First-principles data

According to r2SCAN+rVV10, GaCl3 adsorbed on a full inhibitor layer of (dimethylamino)trimethylsilane (bound by SiMe3(NMe2) + H* → SiC3H9* + C2H7N; 2.5 per nm²), less one molecule per cell, on amorphous HfO2 surface bearing 6.7 OH groups per nm² (1.19 nm² supercell) (remark: one patch of a glass that a learned potential made) has a shortest distance from the molecule's Cl to the surface's H of 2.24 Å, a shortest distance from the molecule's Ga to the surface's O of 1.88 Å, a height of the precursor's Ga above the undisturbed layer's top heavy atom of -2.0 Å and a net Bader charge of the adsorbed molecule of -0.12 e. According to r2SCAN+rVV10, MoOCl4 adsorbed on TiN(111) surface with 1 ML of NH at the lattice positions of the next N layer (0.93 nm² supercell) (remark: crowded by its periodic images; the adsorbed molecule is an ion) has a shortest distance from the molecule's Cl to the surface's H of 2.48 Å, an elongation of the molecule's most stretched Mo-Cl bond on adsorption of 3 % and a net Bader charge of the adsorbed molecule of -0.84 e.